At the PBEsol+D3(BJ) level, InAlPAs (P3m1) shows a volume of 23.4 Å³/atom. At the r2SCAN level, HfV2NiSi2 (R-3m) shows a volume of 16.3 Å³/atom.